Calculated properties

compound & case & functional & remark & result \\
\hline
InGaZnO$_4$ in the amorphous state & O atom (neighbours Ga at 1.87 Å (which has 4 O), Zn at 2.00 Å (2 O), Zn at 2.09 Å (4 O), In at 2.23 Å (6 O); 2.92 Å from the defect) at an O vacancy (charge +1; the missing O was bonded to 1 Ga and 2 Zn; nearest metals Zn at 1.8 Å, Zn at 2.6 Å, Ga at 3.5 Å, Zn at 3.6 Å and Zn at 3.6 Å) & HSE06 on r²SCAN geometries & a learned potential made the glass; it may ionize in a larger cell; this form is never the stable one in HSE06 & local s spin magnetization inside the PAW sphere 0.009 electrons; atomic p spin population (PAW sphere) 0.039 electrons \\
acetylacetone (enol) adsorbed on dried amorphous SiO2, with strained, exposed Si and 1.4 free OH per nm² & adsorbed as the whole molecule, 0.69 per square nanometre & RPA+rSE@PBEsol//r²SCAN+rVV10 & this method missed its lab check; one small patch, and a learned potential made the glass; the surface is metastable, as it has a lower form; at best metastable, as a reacted form is lower in r2SCAN+rVV10 & E$_{ad}$ (negative values indicate attraction to the surface) -1.72 eV \\